Calculated properties

zincblende AsGa (space group F-43m), pair made of Be substituting for Ga and antisite As on the Ga sublattice (Be_Ga–As_Ga), charge 0, spin 1/2, about Cs symmetry, nucleus: As with 1 Be at 2.29 Å, 2 Ga at 2.47 Å and 1 As at 2.54 Å, 4.31 Å from the atom with the most spin by DD-PBE0 on HSE06 geometries (remark: the isotropic part lacks core polarization) → isotropic part of the ⁷⁵As hyperfine interaction 83.3 MHz, ⁷⁵As anisotropic hyperfine constant b (A∥ = a + 2b) 58.2 MHz
β-Ga2O3 (space group C2/m), Be on Ga's site next to Li on Ga's site, charge -2, spin 1/2, on the Ga site with 4 O at a mean 1.84 Å and the Ga site with 6 O at a mean 2.00 Å, about C1 symmetry, nucleus: Ga with 4 O at 1.82 to 1.88 Å, 1.88 Å from the atom with the most spin by HSE → ⁶⁹Ga quadrupole coupling constant 25.4 MHz, quadrupolar asymmetry parameter ηQ 0.61, spin density integrated over the atom's Voronoi cell -0.007 electrons, atomic s spin population ρs (PAW sphere) -0.006 electrons, p-orbital spin population in the atom's PAW sphere -0.011 electrons, d-projected spin magnetization within the atom's PAW sphere 0.005 electrons